1. bixbyite In2O3 (space group Ia-3), Hf_{In}–O_{i} complex, charge 0, spin 1/2, on the In site with 6 O at a mean 2.19 Å, about C1 symmetry, nucleus: O with 1 Hf at 2.07 Å, 1 O at 2.09 Å and 2 In at 2.09 to 2.19 Å, 2.09 Å from the atom with the most spin: r2SCAN on HSE06 geometries (remark: this charge is never the stable one) quadrupole coupling eQVzz/h of ¹⁷O -3.74 MHz, net spin on the atom (in its Voronoi cell) 0.390 electrons
2. reaction of H2O2 with GeF2(OH)(GeH3) in water to give H2O and GeF2(OH)(OGeH3), non-ionized species at 1 mol·L⁻¹ in pure water, solvent not modeled explicitly: ωB97M-V/SMD//B3LYP-D4 (remark: checked against only a few measurements) Gibbs energy of reaction at 25 °C -338.8 kJ/mol, electronic energy of reaction -356.8 kJ/mol
3. cubic Ni1 Si2 (space group Fm-3m), Ru_{Si}: RPBE on r2SCAN geometries (remark: not checked against measurements) solution energy (against bulk Ru and bulk Si) 0.16 eV
4. MgAl2O4 spinel (space group Fd-3m), interstitial Ar: r²SCAN (remark: the guest may have taken a host atom's site; this charge state isn't settled) Bader charge of the Ar atom (defect charge +3) -0.08 e